gaseous Zr(C8H14NO2)2(OtBu)2 (C8H14NO2 has SMILES CC1(C)COC(C(C)(C)[O-])=N1), from the crystal with space group P21/c, 4 formula units per primitive cell, an ordered model of a disordered crystal
functional: rev-vdW-DF2
total dipole moment μ_tot: 4.44 D
average Zr–O bond length: 2.023 angstrom
average Zr–N bond length: 2.422 angstrom

gaseous La(OH)3, name: trihydroxolanthanum
functional: ωB97M-V without VV10//ωB97X-D3(BJ)
μ_tot: 1.18 D

gaseous [Ti(NEtMe)4]2
functional: PBE0-D3(BJ)
dipole moment of the molecule, μ: 0.00 D
ε_HOMO: -5.69 eV
computed HOMO–LUMO gap: 5.27 eV
zero-point correction: 2314.7 kJ mol⁻¹
S°_298: 1222 J/(mol K)
harmonic vibrational frequency of the most intense IR band: 2970 1/cm

free pair of neutral helium and molybdenum atoms, positive sign corresponds to δ+ on Mo, lowest electronic state obtained
functional: scalar-relativistic r2SCAN
permanent dipole moment (PDM) at R = 0.07 Å: 0.37 D
permanent dipole moment (PDM) at R = 0.1 Å: 0.29 D
permanent dipole moment (PDM) at R = 0.125 Å: 0.30 D
permanent dipole moment (PDM) at R = 0.15 Å: 0.33 D
permanent dipole moment (PDM) at R = 0.2 Å: 0.37 D
permanent dipole moment (PDM) at R = 0.25 Å: 0.41 D

gaseous Zr(OH)(OMe)3
functional: PBE0-D3(BJ)
dipole moment of the molecule, μ: 0.17 D
ε_HOMO: -7.56 eV
computed HOMO–LUMO gap: 7.26 eV
zero-point correction: 355.4 kJ mol⁻¹
S°_298: 518 J/(mol K)
harmonic vibrational frequency of the most intense IR band: 1214 1/cm

gaseous PtH(OH)Cl2(CO)
functional: ωB97X-D3(BJ)
μ_tot: 3.24 D

gaseous ZnMe(OSiH3)
functional: PBE0-D3(BJ)
dipole moment of the molecule, μ: 2.42 D
ε_HOMO: -8.08 eV
computed HOMO–LUMO gap: 7.33 eV
zero-point correction: 169.6 kJ mol⁻¹
S°_298: 369 J/(mol K)
harmonic vibrational frequency of the most intense IR band: 1058 1/cm

gaseous Mo(NHSi(NH2)3)Cl4
functional: ωB97X-V
μ_tot: 8.55 D

gaseous HfMe2, name: dimethylhafnium
functional: ωB97M-V without VV10//ωB97X-D3(BJ)
remark: the spin-orbit correction may lower a closed shell slightly too much
μ_tot: 0.18 D

gaseous Hf(N(CH3)2)I3
functional: ωB97X-D3(BJ)
μ_tot: 3.38 D

gaseous Ga(NH2NH)F2
functional: ωB97X-D3(BJ)
μ_tot: 2.05 D

gaseous Ga(NMe2)2(OiPr)
functional: PBE0-D3(BJ)
dipole moment of the molecule, μ: 1.33 D
ε_HOMO: -5.87 eV
computed HOMO–LUMO gap: 5.57 eV
zero-point correction: 687.6 kJ mol⁻¹
S°_298: 540 J/(mol K)
harmonic vibrational frequency of the most intense IR band: 2970 1/cm

free pair of neutral calcium and rhenium atoms, positive sign corresponds to δ+ on Re, lowest electronic state obtained
functional: scalar-relativistic r2SCAN
permanent dipole moment (PDM) at R = 0.3 Å: 1.67 D
permanent dipole moment (PDM) at R = 0.35 Å: 1.81 D
permanent dipole moment (PDM) at R = 0.4 Å: 1.54 D
permanent dipole moment (PDM) at R = 0.45 Å: 0.85 D
permanent dipole moment (PDM) at R = 0.5 Å: -0.20 D
permanent dipole moment (PDM) at R = 0.6 Å: -1.12 D

gaseous Zn(MeCp)2
functional: PBE0-D3(BJ)
dipole moment of the molecule, μ: 1.57 D
ε_HOMO: -5.69 eV
computed HOMO–LUMO gap: 5.12 eV
zero-point correction: 580.8 kJ mol⁻¹
S°_298: 495 J/(mol K)
harmonic vibrational frequency of the most intense IR band: 802 1/cm

gaseous [SnMe2]2
functional: PBE0-D3(BJ)
dipole moment of the molecule, μ: 0.58 D
ε_HOMO: -5.60 eV
computed HOMO–LUMO gap: 2.81 eV
zero-point correction: 374.6 kJ mol⁻¹
S°_298: 492 J/(mol K)
harmonic vibrational frequency of the most intense IR band: 774 1/cm

gaseous ZrCp2, name: bis(cyclopentadienyl)zirconium
functional: ωB97M-V without VV10//ωB97X-D3(BJ)
μ_tot: 0.93 D

gaseous CaH2, name: calcium dihydride
functional: ωB97M-V without VV10//ωB97X-D3(BJ)
μ_tot: 0.08 D

gaseous Si(CH3)3(CH2SiH2CH2SiH2Cl)
functional: ωB97X-D3(BJ)
μ_tot: 0.96 D

gaseous Lu(OH)3, name: trihydroxolutetium
functional: ωB97M-V without VV10//ωB97X-D3(BJ)
μ_tot: 0.00 D

gaseous AlEt3(NMe3)
functional: PBE0-D3(BJ)
dipole moment of the molecule, μ: 5.28 D
ε_HOMO: -6.19 eV
computed HOMO–LUMO gap: 5.75 eV
zero-point correction: 833.9 kJ mol⁻¹
S°_298: 540 J/(mol K)
harmonic vibrational frequency of the most intense IR band: 3021 1/cm

an isolated pair of neutral Nb and Te atoms, lowest electronic state found, positive if the Te end is positive
functional: scalar-relativistic r2SCAN
permanent dipole moment (PDM) at R = 2.4 Å: -4.42 D

gaseous Pt(CO)4, name: tetracarbonylplatinum
functional: ωB97M-V without VV10//ωB97X-D3(BJ)
μ_tot: 0.00 D

gaseous Mo(CO)5(N2)
functional: PBE0-D3(BJ)
dipole moment of the molecule, μ: 1.50 D
ε_HOMO: -7.02 eV
computed HOMO–LUMO gap: 4.97 eV
zero-point correction: 130.8 kJ mol⁻¹
S°_298: 489 J/(mol K)
harmonic vibrational frequency of the most intense IR band: 2086 1/cm

gaseous GeH2I, name: iodogermyl radical
functional: ωB97M-V without VV10//ωB97X-D3(BJ)
μ_tot: 1.39 D

gaseous TeMe(NEt2)
functional: PBE0-D3(BJ)
dipole moment of the molecule, μ: 1.49 D
ε_HOMO: -5.78 eV
computed HOMO–LUMO gap: 5.13 eV
zero-point correction: 459.0 kJ mol⁻¹
S°_298: 426 J/(mol K)
harmonic vibrational frequency of the most intense IR band: 2954 1/cm

free pair of neutral germanium and hafnium atoms, positive sign corresponds to δ+ on Hf, lowest electronic state obtained
functional: scalar-relativistic r2SCAN
permanent dipole moment (PDM) at R = 1.4 Å: 1.74 D
permanent dipole moment (PDM) at R = 1.5 Å: 1.28 D
permanent dipole moment (PDM) at R = 1.6 Å: 0.76 D
permanent dipole moment (PDM) at R = 1.8 Å: 1.71 D
permanent dipole moment (PDM) at R = 2 Å: 2.46 D
permanent dipole moment (PDM) at R = 2.2 Å: 2.93 D

gaseous [AlMe2(OH)]2
functional: PBE0-D3(BJ)
dipole moment of the molecule, μ: 0.02 D
ε_HOMO: -7.19 eV
computed HOMO–LUMO gap: 6.60 eV
zero-point correction: 453.8 kJ mol⁻¹
S°_298: 490 J/(mol K)
harmonic vibrational frequency of the most intense IR band: 718 1/cm

gaseous BiMe2Ph
functional: PBE0-D3(BJ)
dipole moment of the molecule, μ: 0.21 D
ε_HOMO: -6.72 eV
computed HOMO–LUMO gap: 6.17 eV
zero-point correction: 425.3 kJ mol⁻¹
S°_298: 445 J/(mol K)
harmonic vibrational frequency of the most intense IR band: 751 1/cm

free pair of neutral scandium and tantalum atoms, positive sign corresponds to δ+ on Ta, lowest electronic state obtained
functional: scalar-relativistic r2SCAN
permanent dipole moment (PDM) at R = 0.3 Å: -2.17 D
permanent dipole moment (PDM) at R = 0.35 Å: -0.26 D
permanent dipole moment (PDM) at R = 0.4 Å: 0.02 D
permanent dipole moment (PDM) at R = 0.45 Å: -0.30 D
permanent dipole moment (PDM) at R = 0.5 Å: -0.46 D
permanent dipole moment (PDM) at R = 0.6 Å: -0.30 D

gaseous Zr(HCOO)Cl3
functional: ωB97X-D3(BJ)
μ_tot: 3.12 D

free pair of neutral arsenic and bismuth atoms, positive sign corresponds to δ+ on Bi, lowest electronic state obtained
functional: scalar-relativistic r2SCAN
permanent dipole moment (PDM) at R = 1.4 Å: 0.36 D
permanent dipole moment (PDM) at R = 1.5 Å: 0.46 D
permanent dipole moment (PDM) at R = 1.6 Å: 0.59 D
permanent dipole moment (PDM) at R = 1.8 Å: 0.90 D
permanent dipole moment (PDM) at R = 2 Å: 1.19 D
permanent dipole moment (PDM) at R = 2.2 Å: 1.42 D

gaseous GaEt2
functional: PBE0-D3(BJ)
dipole moment of the molecule, μ: 0.78 D
ε_HOMO: -4.82 eV
computed HOMO–LUMO gap: 2.89 eV
zero-point correction: 335.5 kJ mol⁻¹
S°_298: 376 J/(mol K)
harmonic vibrational frequency of the most intense IR band: 3033 1/cm